Calculated properties

Si(100)-(2×1), with one H on each dimer atom, surface Si atom (bonded to H and 2 Si, and to Zn of the adsorbate; 0.1 Å above the adsorbate-free surface's top heavy atom) beside reacted ZnMe2 (split into CH3Zn (on Si) and CH3 (on Si)), coverage 0.85 per nm² / r²SCAN+rVV10 (remark: other products may be lower) / Si–H bond length 1.50 Å / d(Si–Si) 2.36 Å / surface–adsorbate Si–Zn bond length 2.33 Å
H/Si0.5Ge0.5(100)-(2×1) with two H per dimer, one on each atom, surface Si atom (bonded to H and Si, and to 2 O of the adsorbate; 0.4 Å above the adsorbate-free surface's top heavy atom) beside reacted O3 (split into O (on Si) and O2 (on Ge and Si)), coverage 0.82 per nm² / r²SCAN+rVV10 (remark: one random arrangement of the alloy; other products may be lower) / Si–H bond length 1.48 Å / d(Si–Si) 2.36 Å / shortest Si(surface)–O(adsorbate) bond length 1.63 Å / max. Si-O bond length (substrate-adsorbate) 1.67 Å